DFT results

formula & space group & case & theory & remark & result \\
\hline
AlCu$_{3}$ & Pmmn, No. 59 & aluminum on the copper site, Cu 2b site, a < b & RPBE + defect scattering theory & not checked against measurements & direction-averaged residual resistivity per atomic percent in the dilute limit 2.23 μΩ cm per at.% \\
4H-SiC & P6$_{3}$mc, No. 186 & tin replacing carbon, 4H, hexagonal C site, charge state +1, 1 unpaired electron & r²SCAN & rough, as its electronic state depends on the k-points & on-site spring constant k$_{min}$ of tin in the most compliant direction 19.5 eV/Å²; middle eigenvalue of the on-site force-constant matrix of Sn 25.2 eV/Å²; on-site force constant of Sn along the stiffest direction 26.9 eV/Å² \\